Calculated properties

formula	space group	case	theory	remark	result
BeCd7SnSi7As12P4	P1	-	HSEsol	-	formation energy -0.20 eV/atom
Li2C2	Immm	-	the study of doping limits (r2SCAN, against HSE06's band edges)	-	p-type doping limit above the VBM 3.50 eV; n-type Fermi-level limit below E_C -0.79 eV
tetragonal zirconium cobalt aluminum boride Zr2Co5AlB2	P4/mbm, no. 127	-	r2SCAN	-	total magnetic moment per atom 0.16 μB per atom
cubic CuPS	P213, no. 198	-	r2SCAN	-	cell volume per atom 15.8 Å³/atom
ilmenite-type calcium stannate	-	-	r2SCAN	-	formation energy -2.49 eV/atom
monoclinic ruthenium osmium phosphide Ru3OsP4	Pm, no. 6	(011) slab	r2SCAN	on the first side of (011), next to Os	H2 dissociation barrier relative to the adsorbed molecule at the r2SCAN level 0.00 eV; E_TS(H2 dissociation, r²SCAN) -0.39 eV; r2SCAN energy of H2 fragments coadsorbed on neighboring sites -0.41 eV
orthorhombic thallium tungsten oxide TlW2O6	Cmmm, no. 65	-	r2SCAN	-	cell volume per atom 14.6 Å³/atom
rhombohedral tantalum gold carbide Ta6Au7C4	R-3m, no. 166	-	r2SCAN	-	mass density 16.49 g cm⁻³; decomposition energy ΔE_d (compound minus competing phases) 18 meV per atom; E_coh 6.41 eV/atom; density of states at the Fermi level 0.45 per eV per atom